We ran r2SCAN on TaMoB3 [Cmcm] and found that its net magnetic moment μ is 0.0 μ_B/atom. We ran RPBE on Rh6Sn4B [P63/mmc] (remark: −0.16 eV on another face) and found that its H adsorption energy (RPBE) is -0.73 eV. When As1 Ga1 N4 Zn2 [Pmn2$_1$] (element: N) is calculated with r2SCAN, the avg. screening shift (N 1s) is 0.86 eV. When the (10-3) surface of Ag1 La4 O7 [P-1] is calculated with r2SCAN, the specific surface energy is 0.8 J/m^2. When TlV3O8 [P21/m] is calculated with G0W0 from r²SCAN (with r²SCAN's spin-orbit coupling added), the calculated E$_g$^dir (G0W0+SOC) is 3.46 eV and the calculated E$_g$,dir − E$_g$ (G0W0+SOC) is 0.02 eV. When the (221) surface of Cd1 Hf3 N1 [Pm-3m] is calculated with r2SCAN, the work function is 3.9 eV. When Cu1 Mg7 O32 Sc16 [P-43m] is calculated with r²SCAN0 (remark: the magnetic order is undecided), the net magnetic moment μ is 0.0 μ_B/atom. When eta-W$_3$Mn$_3$C is calculated with r2SCAN, the compression modulus is 206 GPa.